First-principles data

| crystal | space group | theory | magnetic moment [μB per atom] |
|---|---|---|---|
| Fe5MnCoNi5 | Cm | r2SCAN | 1.95 |